Crystal, System, Method, Remark, Result
"Na–Ba pair (neutral atoms, isolated)", "lowest electronic state found, head-on collision, by centre-of-mass energy", scalar-relativistic CCSD(T), "not checked against measurements; less sure, as one determinant describes the pair poorly", r_min at 1 eV 2.743 angstrom; r_min at 3 eV 2.218 angstrom
"Ni–As pair (neutral atoms, isolated)", "lowest electronic state found, head-on collision, by centre-of-mass energy", scalar-relativistic LDA, not checked against measurements, r_min at 1 eV 1.568 angstrom; r_min at 3 eV 1.512 angstrom; r_min at 10 eV 1.386 angstrom; r_min at 30 eV 1.211 angstrom; r_min at 100 eV 0.988 angstrom; r_min at 300 eV 0.783 angstrom